{"formula": "MnZnCu2Te4", "sg": "P-42m, tetragonal", "xc": "r2SCAN", "remark": "not the ground state", "average volume per atom [Å^3/atom]": 26}
{"formula": "Hf5Ge3", "sg": "P63/mcm, hexagonal", "xc": "PBEsol", "electronic DOS in a window of about ±0.4 eV centered on the Fermi energy [states/eV per atom]": 0.490}
{"formula": "Mo2NiPt", "sg": "Pmm2, orthorhombic", "case": "under an applied pressure of 4 GPa", "xc": "SevenNet-0 (machine-learned potential)", "average volume per atom [Å^3/atom]": 14}
{"formula": "TaW6", "sg": "C2/m, monoclinic", "xc": "r2SCAN", "electronic DOS in a window of about ±0.2 eV centered on the Fermi energy [states/eV per atom]": 0.340}
{"formula": "PbZnTe2", "sg": "I-42d, tetragonal", "xc": "optPBE-vdW", "calculated smallest direct gap [eV]": 1.329}
{"formula": "ScSe", "sg": "P63/mmc", "case": "on the lattice of ScTe", "xc": "PBEsol", "mean distance to the closest neighbouring atom [Å]": 2.904, "mean Se-site bond distance (CN = 6) [Å]": 2.904}
{"formula": "ScMn6Al2Ge4", "sg": "P-6m2", "case": "spins alternating (10-11) planes", "xc": "PBEsol", "D_calc [g/cm3]": 6.897, "mean distance to the closest neighbouring atom [Å]": 2.502}
{"formula": "Pt5Cu7", "sg": "Cmmm, orthorhombic", "case": "using the Ni5Cu7 cell parameters", "xc": "HSE06", "electronic DOS in a window of about ±0.4 eV centered on the Fermi energy [states/eV per atom]": 0.403}
{"formula": "O1-nickel(IV) oxide", "xc": "HSE06+D3", "average volume per atom [Å^3/atom]": 10}
{"formula": "Ca2MgRu2", "sg": "Immm, orthorhombic", "xc": "HSE06", "bulk modulus [GPa]": 75}
{"formula": "Pd2CoNiSb8", "sg": "P-1, triclinic", "case": "(001) in-plane biaxial strain of +1.5%, no out-of-plane cell relaxation", "xc": "PBEsol", "calculated band gap E_g [eV]": 0.0}
{"formula": "Ru4Ir3RhCo2", "sg": "C2, monoclinic", "xc": "rMS-RPBEl", "remark": "doubtful: it includes the strain energy of another functional's geometry", "formation energy [eV per atom]": 0.0}
{"formula": "Na2LiSbTe4", "sg": "I-4, tetragonal", "xc": "LDA", "formation energy [eV per atom]": -0.5}
{"formula": "Ag2VPO6", "sg": "C2/m, monoclinic", "case": "(100) biaxial strain, ε = +2%", "xc": "RS-DDH", "calculated smallest direct gap [eV]": 3.870}
{"formula": "BaCa3S4", "sg": "Cmmm, orthorhombic", "xc": "PBEsol", "softest optical mode frequency at q = 0 (negative if unstable) [cm⁻¹]": 88.81}
{"formula": "C10H2F2O2S2", "sg": "C2/c", "xc": "DD-r2SCANH", "calculated smallest direct gap [eV]": 2.902}
{"formula": "Ba5Hf4O13", "sg": "I4/mmm, tetragonal", "case": "+1% axial strain in the [001] direction", "xc": "r2SCAN", "conduction-band effective mass [mₑ]": 0.82}
{"formula": "FePt2Ni", "sg": "P4/mmm, tetragonal", "case": "shear strain of +4.5% between the [110] and [001] directions", "xc": "HSE06", "remark": "doubtful: the cells may be in different spin or electronic states, so their differences needn't come from the stated change", "electronic DOS in a window of about ±0.2 eV centered on the Fermi energy [states/eV per atom]": 0.338, "spin polarisation of the electronic states near the Fermi level [%]": -36.99, "highest spin moment of any atom [μB]": 3.722}
{"formula": "Cu3AsS3Se", "sg": "Aem2, orthorhombic", "xc": "vdW-DF2", "remark": "doubtful: it includes the strain energy of another functional's geometry", "formation energy [eV per atom]": -0.2}
{"formula": "IrCu2Al4", "sg": "Cmmm, orthorhombic", "case": "under an applied pressure of 3 GPa", "xc": "r2SCAN", "lattice parameter a [Å]": 6.045, "unit-cell parameter b [Å]": 8.044, "c-axis lattice parameter [Å]": 4.047, "D_calc [g/cm3]": 7.211, "mean distance to the closest neighbouring atom [Å]": 2.511, "shortest Cu–X distance (X in the first shell) [Å]": 2.508}
{"formula": "Mg2ZnBN3", "sg": "I4/mmm, tetragonal", "xc": "LDA", "formation energy [eV per atom]": -1.0}
{"formula": "COTe", "sg": "R3m, rhombohedral", "xc": "DD-PBE0", "calculated band gap E_g [eV]": 5.4}
{"formula": "MoTiS2Te2", "sg": "P-6m2, hexagonal", "xc": "LDA", "remark": "doubtful: it includes the strain energy of another functional's geometry", "formation energy [eV per atom]": -0.8}
{"formula": "Y6CoBiSb", "sg": "P-6, hexagonal", "case": "(10-10) in-plane biaxial strain of +3%, no out-of-plane cell relaxation", "xc": "PET-MAD-S 1.6 (machine-learned potential)", "E_strained − E_unstrained [meV atom⁻¹]": 16.40, "average in-plane stress (σ_xx + σ_yy)/2 (tensile > 0) [GPa]": 3.237}